First-principles data

We ran LDA on MnFeCo3Ni3 (R-3m) (+1.6% biaxial strain in the (0001) plane) and found that its calculated Eg is 0.00 eV. We ran PBE on WTeO3Se3 (Cmm2) (at p = 4 GPa) and found that its calculated Eg is 0.00 eV. When ordered Ba0.5Sr0.5HfO3 (Pmm2) is calculated with HSE06@PBE, the calculated Eg is 5.39 eV. When ordered SrZr0.5Ti0.5O3 (Amm2) (relaxed from orthorhombic Amm2) is calculated with r2SCAN, the calculated Eg is 3.24 eV. We ran HSE06@PBE on InGa4AlP6 (Cm) and found that its calculated Eg is 2.11 eV. We ran PBEsol0 on cubic perovskite RbPbI3 and found that its calculated Eg is 2.54 eV. When MoV4N5 (R-3m) (at p = 8 GPa) is calculated with PBE, the calculated Eg is 0.00 eV. When PdAuSn8 (C222) (under +1.12% shear between [001] and [100]) is calculated with PBE, the calculated Eg is 0.00 eV. We ran r2SCAN on TiIn (P-6m2) and found that its calculated Eg is 0.00 eV. When MnNi3O4 (P2/m) (+2% biaxial strain in the (001) plane) is calculated with PBEsol, the calculated Eg is 0.00 eV. We ran LDA on HgZnS2 (P3m1) (+3% biaxial strain in the (11-20) plane, other dimensions held) and found that its calculated Eg is 0.00 eV. When InGaS2 (P63mc) is calculated with SCAN, the calculated Eg is 1.39 eV.